Computed values

formula	symmetry	system	method	remark	result
CaCo2Sn2	I4/mmm, tetragonal	(101) slab, t_film = 3.9 Å	WC	-	density of states within about 0.2 eV of the Fermi energy 1.144 states/eV per atom; spin polarisation in the vicinity of the Fermi level -33.57 %; highest spin moment of any atom 1.233 μB
PbGe2Br6	C2/m, monoclinic	two-dimensional crystal, 3 monolayers	rVV10	-	conduction-band effective mass 0.29 m_e
Ru2CoCu	P-6m2	(11-20) surface, 7.8 Å film	HSEsol	doubtful: it includes the strain energy of another functional's geometry	surface energy σ 2.1 J m⁻²
HgTl2SnI4	C2/m, monoclinic	(010) slab, t_film = 9.3 Å	hybrid DFT (HSE06)	-	computed bandgap energy 2.8 eV